At the rev-vdW-DF2 level, Ga substituting for Al in B20 PtAl (P213) (6.25% Ga) (remark: doubtful) shows a density of states within about 0.4 eV of the Fermi energy of 0.175 states/eV per atom.
According to LAK, CoNiGeSi (Pmm2) has a density of states within about 0.4 eV of the Fermi energy of 0.497 states/eV per atom.
According to r2SCAN meta-GGA, the neutral Mo_Ti defect in TiMoSi2 (Pmn2_1) (periodic cell with 32 atoms) has a density of states within about 0.4 eV of the Fermi energy of 0.538 states/eV per atom.
At the r2SCAN meta-GGA level, the Mo_Hf defect in HfZrC (Pmn2_1) (1/8 substitution) shows a density of states within about 0.4 eV of the Fermi energy of 0.536 states/eV per atom.